Within DFT-PBEsol, Ni2Sr2As2N (010) (C2/m) (9.9 Å thick film) is found to have a surface energy per unit area of 1.09 J/m2.
Bi2La4AsN2 (010) (C2/m) (6.2 Å thick film) was studied in r2SCAN+SOC (remark: doubtful: it includes the strain energy of another functional's geometry), where its surface energy per unit area equals 0.78 J/m2.